First-principles data

Task: estimate the PBE result for MgAu6Ga2 (P-62m, hexagonal).
Answer: G 18 GPa and Young's modulus E 52 GPa

Q: What does r²SCAN+U give for CoFe3Al2O8 (P2221)?
A: The V/N is 10.1 Å³/atom.